Computed values

Formula	Space group	System	Method	Remark	Result
amorphous InGaO_x (In/Ga = 1/2)	-	O atom (bonded to 3 Ga at 1.90 to 1.93 Å), defect-free quenched configuration #5	r2SCAN with semicore states	such values missed their lab check; a learned potential made the glass	¹⁷O C_Q 3.84 MHz
N_2O≡Si• dangling bond with added F, near the Si2N2O/Si(001) interface	-	3.5 Å from interface 1 on the amorphous Si2N2O side	HISS	one site in one model; shallow levels aren't counted; a lower structure may be missing	stable charge state throughout the Si band gap 0.00 e
hexagonal lanthana	P-3m1	La monovacancy next to N incorporated on the O sublattice, charge -3, spin 1/2, on the O site with 6 La at a mean 2.73 Å, about C1 symmetry, nucleus: O with 3 La at 2.28 to 2.31 Å, 3.44 Å from the atom with the most spin, mean of 2 alike	r2SCAN on HSE06 geometries	-	Voronoi spin population of the atom 0.012 electrons
antipolar orthorhombic (Pbca) HfO2 with La on 12.5% of the cation sites and compensating vacancies on 3.12% of the O sites, with the dopants filling adjacent cation planes in turn, normal to the polar phase's a axis	-	unstrained Hf28La4O62 supercell	HSE06 on r2SCAN+rVV10 geometries	not checked against measurements	E_HOMO − E_HOMO(polar Pca2_1 phase), anion-aligned 0.07 eV; conduction-band offset relative to the polar Pca21 phase (anion-aligned) 0.35 eV
tantalum disilicide	P6222	one N atom captured by the Si monovacancy, N with 1 Si and 2 Ta neighbors, incl. Si vacancy formation, μ_N from NH3 with H2 as product, μ_Si from pure Si	r2SCAN+rVV10 on rescaled r2SCAN geometries	not checked against measurements	solution energy without ZPE correction 3.52 eV; heat of solution with the ZPE correction calculated in r2SCAN 3.10 eV
amorphous InGaO_x (In/Ga = 2/1)	-	In atom (with a share of the trapped electrons; neighbours O at 2.10, 2.24 and 2.28 Å; nearest metal Ga at 2.63 Å; 2.55 Å from the defect) at interstitial H (charge -1; as a hydroxyl; nearest metals In at 2.6 Å, In at 2.6 Å, In at 2.6 Å, Ga at 2.8 Å and In at 2.9 Å)	r²SCAN	a learned potential made the glass; it may ionize in a larger cell; metals trap two of the electrons, and in HSE06 such forms are almost never as stable as charge +1	increase in s-electron count within the atomic sphere relative to the same atom without the defect 0.24
the reaction SiI3N(C(CH3)(NCH3))(CH3)* → SiI2N(C(CH3)(NCH3))(CH3)* + I* on Sc/Si-terminated ScSi(010) (axes c < a < b)	-	-	rev-vdW-DF2	this method missed its lab check; it probably has a faster way to split; no saddle, as the path falls straight to the products; a reactant or product has no intact minimum; further bonds break past the saddle	apparent activation energy along the proposed path, relative to the reactant in the gas phase -1.68 eV
bare (111)-oriented iridium surface	-	Se atom (bonded to 2 H, and to Ir of the surface) of intact adsorbed H2Se, surface concentration Γ = 0.98 nm⁻²	RPBE ΔSCF on r2SCAN+rVV10 geometries	not checked against measurements; at best metastable, as a reacted form is lower	Se 3d5/2 BE shift from Se with 2 bonded H neighbors in H2Se vapor (WF of the adsorbate-free surface added) -0.93 eV
product complex for the gas-phase protonolysis reaction YCl3 + HI → YCl2I + HCl	-	in the singlet electronic state	PW6B95-D3(BJ)//ωB97X-D3(BJ)	not checked against measurements	relative enthalpy at 298 K (vs. separated reactants) -53.5 kJ/mol
AlCl3 adsorbed on Al-terminated Al3Ti(110) precovered with 17.9 Ti per nm²	-	1.4 nm² cell	optB88-vdW//rev-vdW-DF2	the same calculation in rev-vdW-DF2 missed its lab check on clean surfaces; the surface itself rearranges; the program warned about an electronic state; an adsorbed state may be short-lived; it may split as it lands	adsorption energy (negative values indicate binding) -3.44 eV; adsorption energy relative to that on the clean surface (positive = destabilized) -1.39 eV
tungsten	Im-3m	W-site Ru impurity at the edge dislocation (b = 1/2⟨111⟩), 1/2⟨111⟩(110) slip system, dislocation line along ⟨112⟩, one defect every 7.7 Å along the dislocation	GGA-PBEsol	-	distance from the dislocation core center to the most stable site 0.7 Å
Rh(CH2CHCH2)(CO)2 adsorbed on Rh(111) with a precoverage of 6.0 NH nm⁻²	-	periodic surface cell of 1.01 square nanometres	rev-vdW-DF2	the layer rearranges into a higher form than its reference, and a lower one may exist	shortest Rh_ads–Rh_surf distance 2.62 Å; smallest bond length between C of the adsorbate and Rh of the surface 1.94 Å; longest Rh–C bond in the adsorbed species 2.19 Å; maximum C-C bond length within the adsorbate 1.42 Å; carbon–oxygen bond length in the adsorbate 1.19 Å